Q: What does EAM (force field) give for ZrFe₄Au in No. 216 (-1.5% biaxial strain in the (001) plane, other dimensions held)?
A: The energy relative to the unstrained cell is 9.011 meV/atom and the mean in-plane stress, positive in tension is -7.355 GPa.

Task: estimate the PET-OMat-S (machine-learned potential) result for FePt2Cd in P4/mmm.
Answer: volume 15.8 Å³ per atom

Q: What does PBEsol give for Y₃Au₂CuAl₃ in No. 189?
A: The volume is 19.8 Å³ per atom.

Task: estimate the PBEsol result for LuBO₃ in No. 59.
Answer: shear modulus (Hill average) 38.71 GPa, Young's modulus (Hill average) 106.6 GPa, Poisson's ratio (Hill average) 0.377, longitudinal speed of sound in a polycrystal 5.417 km/s, transverse speed of sound in a polycrystal 2.408 km/s and elastic Debye temperature 357.1 K

Q: What does LDA give for Cu₂Au₇ in No. 162?
A: The volume is 15.8 Å³ per atom.

Q: What does HSE06 give for SrLi₂SiTe₄ in No. 121?
A: The lowest optical phonon at the zone centre (negative if imaginary) is 51.26 cm⁻¹.

Task: estimate the LDA result for Ru2AlSi in Fm-3m (-0.5% uniaxial strain along [110]).
Answer: density of states within about 0.2 eV of the Fermi level 0.434 states/eV per atom and mean Fermi velocity 6.045 10⁵ m/s

Q: What does PET-OMAD-S+D3(BJ) (machine-learned potential) give for W3MoSO7 in Pm?
A: The shear modulus (Hill average) is 56.40 GPa, the Young's modulus (Hill average) is 143.1 GPa, the highest zone-centre vibration of the computed cell is 694.1 cm⁻¹, the energy of mixing from W3MoS8 and W3MoO8 in the Pmm2 structure is 30.52 meV/atom and the Poisson's ratio (Hill average) is 0.268.

Q: What does MS1 give for MgBeSn2P4 in I-4?
A: The hole mass (harmonic mean over directions) is 0.292 m_e.

Q: What does vdW-DF2 give for Hf₄N₄At₃Br in No. 42?
A: The volume is 26.4 Å³ per atom.

Task: estimate the HSE12s+SOC result for Ti4Ru3Cu in Pmmm.
Answer: density of states within about 0.2 eV of the Fermi level 0.467 states/eV per atom

Task: estimate the PBEsol result for BaCa3ZnTe5 in Cm.
Answer: mean electron effective mass 0.88 electron masses

Task: estimate the PBEsol result for LuScN₂ in No. 160.
Answer: formation energy -1.98 eV per atom

Task: estimate the LDA result for MgZn₂SSeTe in No. 1 (remark: doubtful: it includes the strain energy of another functional's geometry).
Answer: energy of mixing from Zn3SSeTe and Mg3SSeTe in the Cm structure 20.63 meV/atom

Q: What does LC-ωPBE give for CaLa₂VO₆ in No. 148?
A: The theoretical band gap is 8.66 eV.

Q: What does WC give for Ca₂Au₂PSb in No. 156?
A: The formation energy is -0.81 eV per atom.

Q: What does LDA give for Ca₂SnTe₃ in No. 71 (-1% uniaxial strain along [010])?
A: The energy relative to the unstrained cell is 1.166 meV/atom and the uniaxial stress, positive in tension is -1.249 GPa.

Task: estimate the PBEsol result for HfAu₄Al in No. 65.
Answer: longitudinal speed of sound in a polycrystal 3.820 km/s, transverse speed of sound in a polycrystal 1.753 km/s and elastic Debye temperature 228.3 K

Q: What does HSE06 give for Ru₂Co₃ in No. 12?
A: The theoretical band gap is 0.00 eV.

Task: estimate the PET-OMAD-S (machine-learned potential) result for TiZnIn₂ in No. 123.
Answer: lowest optical phonon at the zone centre (negative if imaginary) 97.16 cm⁻¹

Q: What does WC give for TaSn₂ in No. 140?
A: The formation energy is -0.02 eV per atom.

Q: What does MS-PBEl give for Cd₂HgSTe₂ in No. 156?
A: The formation energy is -0.38 eV per atom.

Q: What does rVV10 give for BeSe in No. 129 (+0.5% uniaxial strain along [100])?
A: The energy relative to the unstrained cell is 0.161 meV/atom and the uniaxial stress, positive in tension is 0.583 GPa.

Task: estimate the SOGGA result for InAl3N2As2 in P3m1 (+2.4% shear strain between [1-100] and [11-20]).
Answer: density of states within about 0.2 eV of the Fermi level 0.098 states/eV per atom, energy relative to the unstrained cell 1.150 meV/atom and shear stress 0.810 GPa